Computed values

| compound | system | theory | remark | result |
|---|---|---|---|---|
| OH-terminated anatase TiO2(001) (4.7 terminal OH nm⁻²) | C atom (in C2H6Ga; bonded to 3 H and Ga; one of 2 alike) of the adsorbed product of the step O-H* + GaMe3 → O-GaMe2* + CH4, θ = 0.78 nm⁻² | PBEsol ΔSCF on r2SCAN+rVV10 geometries | not checked against measurements; the real surface's full reconstruction is left out; the product may have lower forms | chemical shift ΔE_b of the C 1s core level relative to C with 3 H and one Ga as bonded neighbours in an isolated Ga(CH3)3 molecule -0.96 eV |
| polar-face SiO2/4H-SiC interface model 4 | C atom (bonded to 1 C at 1.61 Å and 3 Si at 1.89 to 1.94 Å; 1.3 Å from the defect's centre; 1.2 Å into the 4H-SiC from the interface at the Si face (0001) of 4H-SiC) at a regular C-C bond with added 2 H (charge 0; 0.6 Å into the 4H-SiC from the interface at the Si face (0001) of 4H-SiC) in a stack | PBEsol ΔSCF on HSE06 geometries | atoms' shifts narrowly missed their lab check; one small model of the interface; the named bond stays whole, and another breaks | C 1s binding energy minus its average over interior sites of the 4H-SiC without the defect 0.68 eV; initial-state part of ΔE_B(C 1s) w.r.t. the mean E_B of interior sites in 4H-SiC with the defect absent 0.50 eV; screening contribution to the C 1s binding-energy shift, referenced to the average peak position inside the 4H-SiC without the defect 0.18 eV |
| TiN(100) (clean surface) | C atom (in C4H13N2Si; bonded to 3 H and N; one of 4 alike) of the adsorbed product of the step SiH(NMe2)3 → SiH(NMe2)2* + NMe2*, θ = 0.86 nm⁻² | PBEsol ΔSCF on r2SCAN+rVV10 geometries | not checked against measurements; the program warned about the relaxation's electronic state; the product may have lower forms; the hole is probably overscreened in this small cell; a charge-transfer final state, so the main line may lie higher | work-function-corrected C 1s BE shift (adsorbate-free surface Φ added) relative to C coordinated to 3 H and one N in tris(dimethylamino)silane (TDMAS) vapor -1.56 eV |
| bare Cu(100) | C atom (bonded to O and Mo, and to 2 Cu of the surface; one of 2 alike) of intact adsorbed Mo(CO)6, coverage 0.99 per nm² | r2SCAN ΔSCF on r2SCAN+rVV10 geometries | not checked against measurements; at best metastable, as a reacted form is lower | C 1s core-level shift (work function of the adsorbate-free surface added) with respect to C bound to O and Mo in gaseous molybdenum hexacarbonyl -3.48 eV; initial-state part of the C 1s shift (relative to C bonded to O and Mo in gaseous hexacarbonylmolybdenum, after adding the adsorbate-free surface's work function) 0.35 eV; final-state (screening) part of the C 1s shift (relative to C bonded to O and Mo in gaseous hexacarbonylmolybdenum, after adding the adsorbate-free surface's work function) -3.83 eV |
| OH-terminated bixbyite Y2O3(111) with a bridging OH density of 3.1 nm⁻² | C atom (in C2H5S; bonded to 3 H and C) of reacted EtSH (split into C2H5S (on Y) and H (on O)), θ = 0.52 nm⁻² | r2SCAN ΔSCF on r2SCAN+rVV10 geometries | not checked against measurements; other products may be lower | binding-energy shift of the C 1s photoelectron peak relative to C attached to 3 H and one C in gaseous ethanethiol -1.78 eV; initial-state part of the C 1s shift (relative to C bonded to 3 H and C in gaseous EtSH) -0.59 eV; final-state (screening) part of the C 1s shift (relative to C bonded to 3 H and C in gaseous EtSH) -1.19 eV |
| bare RuAl(110) | C atom (bonded to H, 2 C and Ru; one of 4 alike) of intact adsorbed (benzene)(1,3-cyclohexadiene)ruthenium, coverage 1.00 per nm² | PBEsol ΔSCF on r2SCAN+rVV10 geometries | not checked against measurements; partly dissociated, with a bond stretched by over 18%; at best metastable, as a reacted form is lower | core-level C 1s binding-energy shift (relative to C bonded to H, 2 C and Ru in gaseous Ru(C6H6)(chd), a weighted mean over 8 such atoms, after adding the adsorbate-free surface's work function) -1.01 eV |
| OH/H-terminated Ge(100)-(2×1) (one of each per dimer, all OH on the same side of the dimer row) | C atom (in C2H5Zn; bonded to 3 H and C) of reacted ZnEt2 (split into C2H6OZn (with OH from the slab, on O) and C2H5 (on Ge)), θ = 0.78 nm⁻² | HSE06 ΔSCF on r2SCAN+rVV10 geometries | not checked against measurements; other products may be lower | C 1s BE shift relative to C bonded to 3 H and C in isolated gas-phase DEZ -1.31 eV |
| amorphous SiO2 with 4.1 F per nm² | C atom (bonded to H, C and N; one of 2 alike) of intact adsorbed imidazole, coverage 0.69 per nm² | r2SCAN ΔSCF on r2SCAN+rVV10 geometries | not checked against measurements; one small patch, and a learned potential made the glass; the surface is metastable, as it has a lower form | core-level C 1s binding-energy shift (relative to C bonded to H, C and N in gaseous imidazole, a mean over 2 such atoms) 1.13 eV; initial-state part of the C 1s shift (relative to C bonded to H, C and N in gaseous imidazole, a mean over 2 such atoms) 2.05 eV; final-state (screening) part of the C 1s shift (relative to C bonded to H, C and N in gaseous imidazole, a mean over 2 such atoms) -0.92 eV |
| β-phase Ga2O3 (010) facet with a hydroxyl layer of 5.8 terminally bound and 5.8 bridge-bonded OH per nm² | C atom (in C2H6Al; bonded to 3 H and Al; C-Al 1.99 Å) of the adsorbed product of the step O-H* + AlMe3 → O-AlMe2* + CH4, θ = 0.73 nm⁻² | HSE06 ΔSCF on r2SCAN+rVV10 geometries | not checked against measurements; the product may have lower forms | C 1s XPS chemical shift vs. gas-phase Al(CH3)3 (its C bonded to 3 H and Al) -1.51 eV |
| a-Ta2O5 (4.7 OH/nm²) | C atom (bonded to 2 C and N) of intact adsorbed aniline, θ = 0.79 nm⁻² | HSE06 ΔSCF on r2SCAN+rVV10 geometries | not checked against measurements; one small patch, and a learned potential made the glass; the surface is metastable, as it has a lower form | C 1s CLS (ref. C bonded to N and 2 C in gaseous aniline) -0.62 eV |
| hydroxylated wurtzite ZnO(0001), with 5.6 bridging OH per nm² | C atom (bonded to O and 2 C) of intact adsorbed acetylacetone (enol), coverage 0.92 per nm² | PBEsol ΔSCF on r2SCAN+rVV10 geometries | not checked against measurements; the slab has an unscreened polarization field; at best metastable, as a reacted form is lower; a bond of the surface opens; less sure, as electrons probably drifted into a level that the hole pulls down | C 1s core-level binding energy shift ΔE_B referenced to C bonded to O and 2 C in the free Hacac molecule (1.25, 1.43 and 1.50 Å from its heavy neighbors) -2.99 eV |
| clean W(110) surface | C atom (bonded to 2 C and F, and to W of the surface; one of 2 alike) of intact adsorbed hexafluorobutadiene, θ = 0.88 nm⁻² | PBEsol ΔSCF on r2SCAN+rVV10 geometries | not checked against measurements; at best metastable, as a reacted form is lower | core-level C 1s binding-energy shift (relative to C bonded to 2 C and F in gaseous C4F6, after adding the adsorbate-free surface's work function) -3.17 eV |
| clean Ir(111) surface | C atom (in C9H15Pt; bonded to 3 H and Pt; C-Pt 2.04 Å; one of 2 alike) of the adsorbed product of the step Pt(MeCp)Me3 → C9H15Pt* + H* (Pt(MeCp)Me3 dissociates at a C-H bond of the ring's methyl), θ = 0.98 nm⁻² | RPBE ΔSCF on r2SCAN+rVV10 geometries | not checked against measurements; the product may have lower forms; a charge-transfer final state, so the main line may lie higher | C 1s BE shift (adsorbate-free surface WF added, ref. C bonded to 3 H and Pt in MeCpPtMe3 gas) 0.29 eV |
| bare InP(110) | C atom (in C2H5; bonded to 2 H and C, and to In of the surface) of the adsorbed product of the step ZnEt2 → ZnEt* + Et*, coverage 0.68 per nm² | r2SCAN ΔSCF on r2SCAN+rVV10 geometries | not checked against measurements; the product may have lower forms | C 1s BE shift relative to C bonded to 3 H and C in isolated gas-phase DEZ -2.27 eV; initial-state part of the C 1s shift (relative to C bonded to 3 H and C in gaseous ZnEt2) 0.40 eV; final-state effect on the C 1s BE shift relative to C bonded to 3 H and C in gaseous ZnEt2 -2.67 eV |
| hydroxylated (0001) surface of α-Al2O3 with a bridging OH density of 15.3 nm⁻² | C atom (in C5H5Ru; bonded to H, 2 C and Ru; one of 5 alike) of the adsorbed product of the step O-H* + RuCp2 → O-Ru(C5H5)* + CpH, θ = 0.73 nm⁻² | HSE06 ΔSCF on r2SCAN+rVV10 geometries | not checked against measurements; the product may have lower forms | core-level C 1s binding-energy shift (relative to C bonded to H, 2 C and Ru in gaseous RuCp2) -0.94 eV |
| 4H-CSi | Re-on-Si substitution, 4H polytype, charge -1, on the Si site with 4 C at 1.89 to 1.90 Å, atom: C with 3 Si at 1.86 Å and 1 Re at 2.03 Å, 2.0 Å from the defect | HSE06 ΔSCF on r2SCAN geometries | such values missed their lab check | C 1s core-level shift relative to the same site in the perfect crystal -0.76 eV; ΔE_B(C 1s) relative to the perfect-crystal C site average -0.74 eV |
| β-Si3N4(0001) with 6.0 OH and 6.0 NH per nm² | C atom (bonded to 2 H, C and Al; C-C 1.54 Å, C-Al 1.97 Å; one of 2 alike) of intact adsorbed AlEt3, coverage 0.67 per nm² | r2SCAN ΔSCF on r2SCAN+rVV10 geometries | not checked against measurements; the surface is metastable, as it has a lower form | ΔBE(C 1s) vs. C bonded to 2 H, C and Al in AlEt3(g) -1.19 eV; initial-state C 1s binding-energy shift with respect to C bonded to 2 H, C and Al in the gas-phase AlEt3 molecule -0.33 eV; final-state effect on the C 1s core-level binding-energy shift relative to C bonded to 2 H, C and Al in gas-phase Al(C2H5)3 -0.86 eV |
| a-HfO2 (6.7 OH/nm²) | C atom (in C2H6ClSi; bonded to 3 H and Si; one of 2 alike) of reacted SiMe2Cl2 (split into C2H6ClSi (on O) and Cl (on Hf)), θ = 0.84 nm⁻² | r2SCAN ΔSCF on r2SCAN+rVV10 geometries | not checked against measurements; one small patch, and a learned potential made the glass; other products may be lower | core-level C 1s binding-energy shift (relative to C bonded to 3 H and Si in gaseous SiMe2Cl2) -1.72 eV; initial-state part of the C 1s shift (relative to C bonded to 3 H and Si in gaseous SiMe2Cl2) -0.88 eV; final-state (screening) part of the C 1s shift (relative to C bonded to 3 H and Si in gaseous SiMe2Cl2) -0.84 eV |
| bare Ti(0001) | C atom (in C5HF4O2; bonded to 2 C and O, and to Ti of the surface) of reacted hexafluoroacetylacetone (enol) (split into C5HF4O2 (on Ti), 2 × F (on Ti) and H (on Ti)), coverage 0.84 per nm² | RPBE ΔSCF on r2SCAN+rVV10 geometries | not checked against measurements; other products may be lower | core-level C 1s binding-energy shift (relative to C bonded to O and 2 C in gaseous Hhfac, 1.23, 1.43 and 1.54 Å from its heavy neighbours, after adding the adsorbate-free surface's work function) -3.47 eV |
| MgO(100) (clean surface) | C atom (in C5HF6O2; bonded to H and 2 C) of reacted hexafluoroacetylacetone (enol) (split into C5HF6O2 (on Mg) and H (on O)), θ = 0.71 nm⁻² | r2SCAN ΔSCF on r2SCAN+rVV10 geometries | not checked against measurements; other products may be lower; less sure, as electrons probably drifted into a level that the hole pulls down | ΔE_B(C 1s) relative to C bound to H and 2 C in gaseous H(hfac) -2.30 eV; final-state (screening) part of the C 1s shift (relative to C bonded to H and 2 C in gaseous Hhfac) -1.19 eV |
| bare Cu2O(111) | C atom (in C3H9Si; bonded to 3 H and Si; one of 2 alike) of reacted SiMe3Cl (split into C3H9Si (on Cu and O) and Cl (on Cu)), coverage 0.81 per nm² | HSE06 ΔSCF on r2SCAN+rVV10 geometries | not checked against measurements; another termination may be more stable; the surface is metastable, as it has a lower form; includes a rearrangement of the slab; other products may be lower | C 1s core-electron binding energy shift (ΔCEBE) from the C site with 3 H and one Si as bonded neighbours in an isolated SiMe3Cl molecule -0.99 eV |
| bare Si0.5Ge0.5(100), with buckled dimers (p(2×2)) | C atom (bonded to H, 2 C and Hf; one of 5 alike) of intact adsorbed HfCp(NMe2)3, coverage 0.82 per nm² | HSE06 ΔSCF on r2SCAN+rVV10 geometries | not checked against measurements; one random arrangement of the alloy; partly dissociated, with a bond stretched by over 18%; at best metastable, as a reacted form is lower | C 1s CLS (zero at C attached to H, 2 C and Hf in gas-phase Hf(C5H5)(NMe2)3) -0.15 eV |
| clean Co(0001) surface | C atom (bonded to 3 H and C; 3.4 Å above the adsorbate-free surface's top heavy atom) of intact adsorbed AlEt3, θ = 1.19 nm⁻² | r2SCAN ΔSCF on r2SCAN+rVV10 geometries | not checked against measurements; partly dissociated, with a bond stretched by over 18%; at best metastable, as a reacted form is lower | core-level C 1s binding-energy shift (relative to C bonded to 3 H and C in gaseous AlEt3, after adding the adsorbate-free surface's work function) -0.84 eV; initial-state part of the C 1s shift (relative to C bonded to 3 H and C in gaseous AlEt3, after adding the adsorbate-free surface's work function) 1.22 eV; final-state (screening) part of the C 1s shift (relative to C bonded to 3 H and C in gaseous AlEt3, after adding the adsorbate-free surface's work function) -2.06 eV |
| clean (-111)-oriented monoclinic ZrO2 surface | C atom (in C4H12HfN2; bonded to 3 H and N; one of 4 alike) of the adsorbed product of the step Hf(NMe2)3* → Hf(NMe2)2* + NMe2* (earlier: Hf(NMe2)4 dissociates at its bond to NMe2), θ = 0.75 nm⁻² | r2SCAN ΔSCF on r2SCAN+rVV10 geometries | not checked against measurements; the product may have lower forms | core-level C 1s binding-energy shift relative to C bonded to 3 H and N in gaseous Hf(NMe2)4, a mean over 8 such atoms -0.05 eV; initial-state contribution to the C 1s core-level binding-energy shift relative to C bonded to 3 H and N in gaseous Hf(NMe2)4, averaged over 8 such atoms 1.18 eV; ΔE_FS(C 1s) vs. ⟨C(3 H, N)⟩ over 8 atoms in Hf(NMe2)4(g) -1.23 eV |